DFT results

Compound; Space group; Case; Functional; Result
Cu₂ZnGeTe₄(001) surface; I4̄2m; terminated by a half layer of Cu over 2 Te; r2SCAN+rVV10; outward shift δz of outer Cu atoms with respect to mid-slab -1.19 Å
BaLaAuTe₂S(011) surface; Cmcm; terminated by Au over Te; r2SCAN+rVV10; outward shift δz of outer Au atoms with respect to mid-slab -0.53 Å
SbAsS₃(101) surface; Pnma; terminated by S over S; r2SCAN+rVV10; outward shift δz of outer S atoms with respect to mid-slab -0.29 Å
KNiGa2(PO4)3·2H2O; C2/c; (110) surface, ending in O over H, half a plane of O and P; r2SCAN+U; outward shift δz of outer O atoms with respect to mid-slab 0.47 Å
Sc₅SbSe₅(010) surface; C2/m; terminated by Sc₅SbSe₅ over Sc₅SbSe₅; r2SCAN; outward shift δz of outer Sb atoms with respect to mid-slab 0.41 Å
rock-salt yttrium antimonide(110) surface; Fm3̄m; terminated by a half layer of YSb over YSb; r2SCAN+rVV10; "outward shift δz of outer Y atoms with respect to mid-slab -0.28 Å; outward shift δz of outer Sb atoms with respect to mid-slab 0.07 Å"
Cu₉O₂(PO₄)₄(OH)₂(001) surface; P1̄; terminated by O (out of CuO) over CuO, P (out of OP), a half layer of O, a half layer of O, O (out of OP), H, Cu, Cu (out of CuO) and O; r2SCAN; outward shift δz of outer O atoms with respect to mid-slab 0.15 Å
Hg₂Cd₃SeS₄(1110) surface; I4̄m2; terminated by Hg₂Cd₃SeS₄ over Hg₂Cd₃SeS₄; r2SCAN+rVV10; "outward shift δz of outer S atoms with respect to mid-slab 0.14 Å; outward shift δz of outer Hg atoms with respect to mid-slab -0.49 Å; outward shift δz of outer Cd atoms with respect to mid-slab -0.52 Å; outward shift δz of outer Se atoms with respect to mid-slab 0.31 Å"